DFT results

r2SCAN predicts that bismuth substituting for calcium (Bi_Ca) (site 1 of 3) in SrCa₅O₆ in C2/m, monoclinic (1-in-15 replacement) has a ΔE_sub of 6.29 eV.
r2SCAN+D4 predicts that a neutral nitrogen vacancy (V_N) (site 1 of 8) in In₆GaAlN₈ in Pm, monoclinic (32-site supercell, all Δμ = 0 relative to the elemental phases) (remark: doubtful: it includes the strain energy of another functional's geometry) has a defect formation enthalpy ΔHf of 2.65 eV.
PBEsol predicts that a neutral tantalum vacancy (V_Ta) in TaCo₄Ag in F-43m, cubic (periodic cell with 24 atoms) has a density of electronic states g(E) within roughly 0.4 eV on either side of the Fermi level of 1.311 states/eV per atom, an electron spin polarization in an energy window around EF of -56.31 %, a total spin magnetic moment of the cell of 18.5 μ_B and a largest single-site spin moment (m_max) of 1.329 μ_B.
vdW-DF3-opt2 gives indium substituting for germanium (In_Ge) (next to 6 Cu and 3 Sc) in ScCuGe in P-62m, hexagonal (with 5.56% indium) a density of electronic states g(E) within roughly 0.4 eV on either side of the Fermi level of 0.264 states/eV per atom.
TM gives Cu₂GeTe₃ in Cc, monoclinic a density of electronic states g(E) within roughly 0.4 eV on either side of the Fermi level of 0.226 states/eV per atom.
PBEsol gives Co₂₀Al₃B₆ in Fm-3m, cubic a cell parameter a of 10.33 Å.
r2SCAN+rVV10 predicts that CaYPS in R3m, rhombohedral has a computed bandgap energy of 0.82 eV.
PBEsol gives the TaO₂(001) surface in P2₁/c, monoclinic (film 7.6 angstroms in thickness) a vacuum work function of 4.38 eV.
SevenNet-0+D3(BJ) (machine-learned potential) gives the Ba₂Si(010) surface in Pnma, orthorhombic (film 13.2 angstroms in thickness) a specific surface energy of 0.46 J m⁻².
r2SCANh predicts that antimony substituting for selenium (Sb_Se) (site 2 of 7) in GeGa₄Se₇ in Pc, monoclinic (1-in-28 replacement) has a computed maximum bandgap in the neighbourhood of the Fermi energy of 1.252 eV, a computed highest occupied to lowest unoccupied eigenvalue gap of 1.013 eV, a total spin magnetic moment of the cell of 1 μ_B and a largest single-site spin moment (m_max) of 0.281 μ_B.
MS-B86bl predicts that Ta₄V₃C₇ in R-3m, rhombohedral has a density of electronic states g(E) within roughly 0.4 eV on either side of the Fermi level of 0.434 states/eV per atom.
r2SCAN+D3(BJ)-ATM gives the (010) surface of Zr5C4N in Immm (9.3 Å film) a vacuum work function of 3.42 eV.
HISS gives hafnium substituting for lanthanum (Hf_La) (next to 4 Ag, 6 La and 4 Mg) in Mg₂La₃Ag in C2/m, monoclinic (1-in-12 replacement) a density of electronic states g(E) within roughly 0.4 eV on either side of the Fermi level of 0.826 states/eV per atom.
r2SCAN+D3(BJ) predicts that a neutral Zr vacancy (site 1 of 2) in Zr2GaN in R3m (28-atom cell) has a density of electronic states g(E) within roughly 0.4 eV on either side of the Fermi level of 0.377 states/eV per atom.
PET-OMAD-S (machine-learned potential) predicts that the Si₂GeSn(010) surface in Fmm2, orthorhombic (slab thickness 14.5 Å, H-passivated) has a surface energy referenced to the bulk and molecular H₂ of 0.246 J m⁻².
r2SCAN predicts that the (110) surface of PbBiO2Cl in Cmcm (20.4 Å film) has an ionization potential of 5.57 eV.
r2SCAN gives the SrMg₂Bi₂(110) surface in C2/m, monoclinic (film 9.0 angstroms in thickness) an average nearest-neighbor distance of 2.970 Å, a film thickness t from the outermost nuclear positions of 7.662 Å and a minimum nearest-neighbour distance of 2.841 Å.
HSE06 predicts that silver substituting for gold (Ag_Au) (4-fold site) in BaAu₂GaSi in Cmme, orthorhombic (1-in-12 replacement) has a density of electronic states g(E) within roughly 0.4 eV on either side of the Fermi level of 0.410 states/eV per atom.
N12 predicts that the (100) surface of Sc5AsSe5 in C2/m (17.1 Å film) (remark: doubtful: it includes the strain energy of another functional's geometry) has a specific surface energy of 1.19 J m⁻².
r2SCAN gives the Ta₃Cu₂Al₃(11-20) surface in P3m1, trigonal (film 6.5 angstroms in thickness) an average nearest-neighbor distance of 2.569 Å, a film thickness t from the outermost nuclear positions of 4.620 Å and a minimum nearest-neighbour distance of 2.438 Å.
HSE06 gives Ce₂Pd₂Cd in P4/mbm, tetragonal a total magnetic moment per atom of 0.42 Bohr magnetons per atom.
HSE06 predicts that B substituting for C (site 1 of 3) in GeSi12C3 in Cm (1 in 6) (remark: doubtful: it includes the strain energy of another functional's geometry) has a ΔE_sub of -0.96 eV.
LDA gives a neutral silver vacancy (V_Ag) (next to 9 Ag and 3 Cu) in Ag₂Cu₂Al₃ in R3m, rhombohedral (periodic cell with 28 atoms) a density of electronic states g(E) within roughly 0.4 eV on either side of the Fermi level of 0.294 states/eV per atom.
vdW-DF-cx predicts that the SrRuGe₃(100) surface in I4mm, tetragonal (film 11.1 angstroms in thickness) has a density of electronic states g(E) within roughly 0.2 eV on either side of the Fermi level of 0.591 states/eV per atom.
r2SCAN+rVV10 predicts that Bi substituting for Se in a sheet of Si2Se (1 in 16) has a total spin magnetic moment of the cell of 1 μ_B and a largest single-site spin moment (m_max) of 0.315 μ_B.
PBEsol predicts that bismuth substituting for silicon (Bi_Si) in ZnTiSiO₅ in Cc, monoclinic (1-in-4 replacement) has a total spin magnetic moment of the cell of 1 μ_B and a largest single-site spin moment (m_max) of 0.216 μ_B.
PBEsol predicts that the (010) surface of ZrMoN2 in Pnma (4.5 Å film) has a vacuum work function of 3.73 eV.
EV93 predicts that indium substituting for zinc (In_Zn) (site 1 of 3) in Ca₂PdZn₄Si₃ in P-4m2, tetragonal (1-in-12 replacement) has a density of electronic states g(E) within roughly 0.4 eV on either side of the Fermi level of 0.304 states/eV per atom.
r2SCAN predicts that a neutral He interstitial in LiSrCuF6 in P312 (27-atom cell, from the pure elements) has a defect formation enthalpy ΔHf of 0.34 eV.
PBEsol predicts that the Au₅CuSn₆(10-10) surface in P-31m, trigonal (film 19.3 angstroms in thickness) (remark: doubtful) has a density of electronic states g(E) within roughly 0.2 eV on either side of the Fermi level of 0.414 states/eV per atom.
HSE06 predicts that Cd₃ZnSe₂Te₂ in R3m, rhombohedral has a computed maximum bandgap in the neighbourhood of the Fermi energy of 1.099 eV and a computed highest occupied to lowest unoccupied eigenvalue gap of 1.099 eV.
r2SCAN predicts that V₃Si₂ in P4/mbm, tetragonal has an enthalpy of formation of -0.54 eV per atom.